Computed values

* bare Ag(111) substrate, ordered monolayer of the amine C12H27N (R-NH2 → RNH2*, R = dodecyl), 2-molecule cell, 5.56 molecules/nm²: BEEF-vdW on rev-vdW-DF2 geometries (remark: not checked against measurements; not every molecule is bonded to the surface) monolayer formation energy per molecule from the uncoated substrate and the vapor (negative values favorable) -1.04 eV